With r2SCAN ΔSCF on r2SCAN+rVV10 geometries, we obtain for a Hf atom (bonded to 3 N and 5 C, and to F of the surface) of intact adsorbed HfCp(NMe2)3 on amorphous HfO2 with 6.7 F per nm² (coverage 0.84 per nm²) (remark: its lab check passed, but had no case like this; one small patch, and a learned potential made the glass; the surface is metastable, as it has a lower form; its calibration, in a metal, may not carry over; less sure for a transition metal in a compound) a Hf 4f7/2 core-level binding energy (CLBE, from the surface's pre-adsorption vacuum level, aligned to one measured peak) of 22.08 eV.